transition-state theory on r²SCAN-D4//PBE0-D3(BJ) gives the gas-phase reaction Sc(OtBu)3 + NH3 → Sc(NH2)(OtBu)2 + tBuOH (remark: not checked against measurements; the saddle lies below the separated products; the reactants first form a complex; the barrier from the reactants' complex may be much higher) a log10 of the pseudo-first-order rate constant in s⁻¹ at 100 Pa of co-reactant and 200 °C of -0.8, a log10 of the pseudo-first-order rate constant in s⁻¹ at 100 Pa of co-reactant and 300 °C of 0.7 and a log10 of the pseudo-first-order rate constant in s⁻¹ at 100 Pa of co-reactant and 400 °C of 1.8.
transition-state theory on PBE0-D3(BJ) gives the gas-phase reaction IrH(PF3)4 + NH3 → Ir(NH2)(PF3)4 + H2 (remark: not checked against measurements; a lower saddle may have been missed; the barrier from the reactants' complex may be much higher) a log10 of the pseudo-first-order rate constant in s⁻¹ at 100 Pa of co-reactant and 300 °C of -26.1.
transition-state theory on PBE0-D3(BJ) gives the gas-phase reaction Rh(Me-amd)(CO)2 + H2 → RhH(CO)2 + HMe-amd (Me-amd: N,N'-dimethylacetamidinato) (remark: not checked against measurements; the saddle lies below the separated products; a lower saddle may have been missed; oxidative addition wasn't searched) a log10 of the pseudo-first-order rate constant in s⁻¹ at 100 Pa of co-reactant and 300 °C of -2.5 and a log10 of the pseudo-first-order rate constant in s⁻¹ at 100 Pa of co-reactant and 400 °C of -1.5.